Ba5LaZn2Ta4O18 in P3, neutral O vacancy, O-rich by r2SCAN → formation energy 5.42 eV
In2Ti6N7 in P-3m1, neutral In vacancy, In-rich by r2SCAN → formation energy 0.42 eV
perovskite-type YRh3B in Pm-3m, neutral B vacancy, B-rich by r2SCAN → formation energy 1.79 eV
LaCu<sub>3</sub>Ga<sub>2</sub>Rh<sub>2</sub>O<sub>12</sub> in Pn-3, Vac<sub>Cu</sub><sup>0</sup>, Cu-rich growth conditions by r2SCAN → formation energy 4.00 eV
Hf<sub>2</sub>ON<sub>2</sub> in Ibca, Vac<sub>N</sub><sup>0</sup>, N-rich growth conditions by r2SCAN → formation energy 4.41 eV
Hf2TaC3 in C2/m, neutral C vacancy, C-rich by r2SCAN → formation energy 1.28 eV
indium orthoarsenate in I-4, Vac<sub>O</sub><sup>0</sup>, O-rich growth conditions by HSE06 → formation energy 2.32 eV
RbB<sub>4</sub>CN<sub>3</sub> in P6<sub>3</sub>/mmc, Vac<sub>N</sub><sup>0</sup>, N-rich growth conditions by r2SCAN → formation energy 7.32 eV